Ni3CuGe2 [Imma]
functional: DFT (r2SCAN)
imaginary dielectric function ε_2 (interband only) at 3 eV: 9.1
imaginary dielectric function ε_2 (interband only) at 5 eV: 12

Zr8Pd3Au [P4/mmm]
functional: DFT (r2SCAN)
imaginary dielectric function ε_2 (interband only) at 3 eV: 13
imaginary dielectric function ε_2 (interband only) at 5 eV: 9.8

Ag5Zn2Ga2 [P-1]
functional: DFT (r2SCAN)
imaginary dielectric function ε_2 (interband only) at 0.5 eV: 114
imaginary dielectric function ε_2 (interband only) at 0.75 eV: 72
imaginary dielectric function ε_2 (interband only) at 1 eV: 49
imaginary dielectric function ε_2 (interband only) at 1.25 eV: 35
imaginary dielectric function ε_2 (interband only) at 1.5 eV: 26
imaginary dielectric function ε_2 (interband only) at 2 eV: 18

LiIrIn2 [Fm-3m]
functional: DFT (r2SCAN)
imaginary dielectric function ε_2 (interband only) at 3 eV: 11
imaginary dielectric function ε_2 (interband only) at 5 eV: 6.6

ScHf2Ni4Si4 [Immm]
functional: DFT (r2SCAN)
imaginary dielectric function ε_2 (interband only) at 3 eV: 14
imaginary dielectric function ε_2 (interband only) at 5 eV: 10

Y2MgIr3Si4 [P-4m2]
functional: DFT (r2SCAN)
imaginary dielectric function ε_2 (interband only) at 3 eV: 8.9
imaginary dielectric function ε_2 (interband only) at 5 eV: 8.0

SrLaAuZn [F-43m]
functional: DFT (r2SCAN)
imaginary dielectric function ε_2 (interband only) at 3 eV: 3.9
imaginary dielectric function ε_2 (interband only) at 5 eV: 5.5

Sr2ZnAl3 [Pmm2]
functional: DFT (r2SCAN)
imaginary dielectric function ε_2 (interband only) at 0.5 eV: 37
imaginary dielectric function ε_2 (interband only) at 0.75 eV: 15
imaginary dielectric function ε_2 (interband only) at 1 eV: 14
imaginary dielectric function ε_2 (interband only) at 1.25 eV: 15
imaginary dielectric function ε_2 (interband only) at 1.5 eV: 20
imaginary dielectric function ε_2 (interband only) at 2 eV: 11